Calculated properties

r2SCAN with HSE06 band edges run on majindeite (Mg2Mo3O8), point defect Mg_{i}, in the growth that favours it most (remark: further charges may be stable) finished: defect formation enthalpy with the Fermi energy at midgap = -0.40 eV
r2SCAN with HSE06 band edges run on hexagonal ZnTiO3, point defect V_{Zn}, in the growth that favours it most (remark: further charges may be stable) finished: defect formation enthalpy with the Fermi energy at midgap = 1.31 eV
r2SCAN with HSE06 band edges run on BaGa(BO3)F2 (space group P63/m, No. 176), point defect V_{B}, in the growth that favours it most (remark: further charges may be stable) finished: defect formation enthalpy with the Fermi energy at midgap = 4.57 eV
r2SCAN with HSE06 band edges run on CaAs2O6 (space group P-31m, No. 162), point defect H_{i}, in the growth that favours it most (remark: further charges may be stable) finished: defect formation enthalpy with the Fermi energy at midgap = 0.43 eV
r2SCAN with HSE06 band edges run on SrZr4(AsO4)6 (space group R-3, No. 148), point defect Mo_{As}, in the growth that favours it most (remark: further charges may be stable) finished: defect formation enthalpy with the Fermi energy at midgap = 0.36 eV
r2SCAN+rVV10 with HSE06 band edges run on Al2BiSb (space group I-42d, No. 122), point defect V_{Bi}, in the growth that favours it most (remark: further charges may be stable) finished: defect formation enthalpy with the Fermi energy at midgap = 3.02 eV
r2SCAN+rVV10 with HSE06 band edges run on Ge4Se9 (space group Pca21, No. 29), point defect I_{Se}, site 4a at 0.15 0.3 0.09, in the growth that favours it most finished: defect formation enthalpy with the Fermi energy at midgap = 2.07 eV
r2SCAN+rVV10 with HSE06 band edges run on GeSb2Te4 (space group R3m), Ge vacancy, in the growth that favours it most (remark: further charges may be stable) finished: defect formation enthalpy with the Fermi energy at midgap = 0.18 eV
r2SCAN with HSE06 band edges run on AgZn3GaS5 (space group P1), Ag on Zn's site, site 1a at 0.01 0.79 0.41, in the growth that favours it most (remark: further charges may be stable) finished: defect formation enthalpy with the Fermi energy at midgap = 0.00 eV
r2SCAN with HSE06 band edges run on rock-salt MgSe (space group Fm-3m), Li on Mg's site, in the growth that favours it most (remark: further charges may be stable) finished: defect formation enthalpy with the Fermi energy at midgap = -0.22 eV
r2SCAN+rVV10 with HSE06 band edges run on TiSnO3 (space group P21/m, No. 11), point defect Al_{Ti}, in the growth that favours it most finished: defect formation enthalpy with the Fermi energy at midgap = 0.13 eV
r2SCAN+rVV10 with HSE06 band edges run on CdGaSbSe (space group R3m, No. 160), point defect Ga_{Cd}, in the growth that favours it most finished: defect formation enthalpy with the Fermi energy at midgap = 0.45 eV